{"formula": "ZrNi2Si2", "sg": "I4/mmm", "xc": "a learned potential", "energy above this phase of the lowest-lying other polymorph found by crystal structure prediction (both optimised with a machine-learned force field) [meV atom⁻¹]": 20}